Formula & Space group & Case & Functional & Remark & Result & measured \\
\hline
monoclinic GeO₂(001) surface & - & t_film = 7.0 Å & HISS & - & CBM depth below vacuum 4.5 eV & - \\
Pt₂SbSe₃ & P-3, #147 & As dopant on a Sb site, 1 out of 6 & r2SCAN+rVV10 & - & density of electronic states g(E) within roughly 0.4 eV on either side of the Fermi level 0.365 states/eV per atom & - \\
Zr₃IrNi₂Zn₃ & P-62m, #189 & Co dopant on a Ni site, 1 out of 6 & optB88-vdW & - & density of electronic states g(E) within roughly 0.4 eV on either side of the Fermi level 0.741 states/eV per atom & - \\
Y3ScO6 & R-3 & S substituting for O (site 1 of 2), 4.17% S & HSE06 & - & theoretical largest gap near EF 5.455 eV; theoretical energy gap between occupied and unoccupied states 5.455 eV & - \\
BaBiLiSSe2 & Cmcm & - & HSE06 & - & theoretical Eg 2.0 eV & - \\
Zr₃O(10-10) surface & R-3c, #167 & t_film = 4.8 Å & HSE06 & - & work function 3.1 eV & - \\
Ti4GaSn & P-6m2 & - & rev-vdW-DF2 & - & density of electronic states g(E) within roughly 0.2 eV on either side of the Fermi level 1.042 states/eV per atom & - \\
YCo₂Zn & R3m, #160 & - & LDA & - & density of electronic states g(E) within roughly 0.2 eV on either side of the Fermi level 1.254 states/eV per atom; mean Fermi speed 1.480 10⁵ m/s; spin polarization P close to the Fermi level -42.20 %; largest on-site spin moment 0.463 Bohr magnetons & - \\
HfSTe & P-3m1, #164 & Bi dopant on a Te site, 1 out of 8 & r2SCAN+D3(BJ) & doubtful & energy of substitution 1.7 eV & - \\
RuRh₇ & Fm-3m, #225 & - & vdW-DF3-opt1 & - & density of electronic states g(E) within roughly 0.4 eV on either side of the Fermi level 1.322 states/eV per atom & - \\
Hf₃TiS₅Se₃ & Cm, #8 & two-dimensional crystal, 2-layer & r2SCAN+D3(BJ) & doubtful & VBM depth below vacuum 6.2 eV & - \\
MnFe₆Al₅(010) surface & Cmmm, #65 & t_film = 18.0 Å & PBEsol & - & density of electronic states g(E) within roughly 0.2 eV on either side of the Fermi level 1.164 states/eV per atom; spin polarization P close to the Fermi level -20.41 %; largest on-site spin moment 1.884 Bohr magnetons & - \\
SnHgSe₂ & R3m, #160 & two-dimensional crystal, 1L & HSE06 & - & theoretical Eg 0.9 eV & - \\
MoO₂ & Fm-3m, #225 & F dopant on an O site, 1 out of 32 & vdW-DF2 & - & net magnetic moment of the simulation cell (spin only) 31 Bohr magnetons; largest on-site spin moment 1.639 Bohr magnetons & - \\
RhSnTe & P21/c & (100) surface, 11.8 Å film & PBEsol & - & CBM depth below vacuum 4.8 eV & - \\
TaNbCl₆Br₂ & C2, #5 & - & rev-vdW-DF2 & - & effective mass of electrons 1.98 mₑ & - \\
InGaS₃ & P6₁, #169 & Mo dopant on a Ga site, 1 out of 6 & HSE06 & - & theoretical energy gap between occupied and unoccupied states 0.972 eV; net magnetic moment of the simulation cell (spin only) 1 Bohr magnetons; largest on-site spin moment 0.818 Bohr magnetons & - \\
CoCrO₄(110) surface & Cmcm, #63 & t_film = 13.4 Å & HSE06 & - & surface energy 1.5 J/m^2 & - \\
RuWO5 & Pmma & (100) surface, 5.8 Å film & CHGNet 0.3.0 (machine-learned potential) & - & surface energy 0.5 J/m^2 & - \\
AgPdAu₂Sn₁₆ & P2, #3 & - & r²SCAN & - & V/N 25 Å^3/atom & - \\
In₂Al₅P₃Sb₄ & Cm, #8 & neutral Al-on-P antisite (next to 1 Al and 3 In), supercell of 42 atoms & HSE06 & doubtful: the moment doesn't fit the electron count, so bands are partly filled on this k-mesh & theoretical energy gap between occupied and unoccupied states 0.000 eV; net magnetic moment of the simulation cell (spin only) 1 Bohr magnetons; largest on-site spin moment 0.082 Bohr magnetons & - \\
SrCoGe2 & R-3m & (11-20) surface, 4.0 Å film & PBEsol+DMFT & - & largest local d moment surviving at long times in the paramagnet 0.646 Bohr magnetons; instantaneous d-shell moment (maximum over sites) 1.456 Bohr magnetons; ratio of the quasiparticle effective mass to the band mass 1.880 & - \\
Cu₂Ga₂Se₃Te & C2, #5 & - & LDA & - & theoretical energy gap between occupied and unoccupied states 0.066 eV; theoretical largest gap near EF 0.205 eV & - \\
SrAgCu & - & thin (11-20)-oriented layer, about 11 Å thick, with cadmium in place of the outermost silver & HISS & doubtful & density of electronic states g(E) within roughly 0.2 eV on either side of the Fermi level 0.392 states/eV per atom & - \\
LaAlGe & P6₃/mmc, #194 & - & r2SCAN-L & - & density of electronic states g(E) within roughly 0.4 eV on either side of the Fermi level 0.432 states/eV per atom & - \\
MgAgCl3 & P-31m & (10-10) surface, 11.4 Å film & PBEsol & - & CBM depth below vacuum 4.1 eV & - \\
TaV₅C₄ & C2/m, #12 & - & HSE06 & - & density of electronic states g(E) within roughly 0.2 eV on either side of the Fermi level 0.358 states/eV per atom & - \\
rhombohedral BaTiO₃ & - & Cu dopant on a Ti site, 1 out of 9 & HSE06 & - & theoretical largest gap near EF 1.897 eV; theoretical energy gap between occupied and unoccupied states 0.000 eV; net magnetic moment of the simulation cell (spin only) 3 Bohr magnetons; largest on-site spin moment 0.992 Bohr magnetons & BaTiO3 (perovskite): band gap = 3.2 eV (approximate, undoped) \\
CuAlTe₂ & I-42d, #122 & Au dopant on an Al site, 1 out of 10 & r²SCAN & doubtful & energy of substitution 1.7 eV & - \\
FeIr₃Ga₂(101) surface & P4/mmm, #123 & t_film = 5.7 Å & optB88-vdW & - & work function 4.6 eV & - \\
NiSiO₃ & C2/c, #15 & - & BEEF-vdW & doubtful & effective mass of electrons 8.49 mₑ & - \\
VPt₂S₄Te₂ & C2/m, #12 & two-dimensional crystal, 2-layer & LDA & doubtful & spin polarization P close to the Fermi level 76.02 % & - \\